Computed values

| crystal | case | method | remark | out-of-plane electric field in the film (negative if it opposes the polarization) [MV/cm] |
|---|---|---|---|---|
| polar orthorhombic Hf$_{0.5}$Zr$_{0.5}$O$_2$(111) thin film (space group Pca2_1) with platinum (111) top and bottom electrodes shorted together | 6 cation planes thick, ordered alloy, fcc Pt strained to fit the film, abrupt single-domain model, polarization counted from cubic fluorite, with 1/2 O added and 1/2 H added for each outermost cation at its top interface, polarized away from the top interface | LDA on r²SCAN+rVV10 geometries | not checked against measurements; an electrode reconstructed | -3.4 |
| a shorted capacitor of polar (Pca21) Hf0.5Zr0.5O2 (001) between O-ended RuO2(100) electrodes | 8 cation planes thick, ordered alloy, rutile RuO2 strained to fit the film, abrupt single-domain model, polarization counted from cubic fluorite, with 1/2 O added and 1/2 H added for each outermost cation at its top interface, polarized toward the top interface | LDA on r²SCAN+rVV10 geometries | not checked against measurements; sensitive to spin | 0.7 |